scalar-relativistic Hartree-Fock run on isolated neutral Os–Ir diatomic system, lowest-energy state found, with respect to the isolated atoms (remark: not checked against measurements) finished: energy relative to the separated atoms at R = 1 Å = 302.9 eV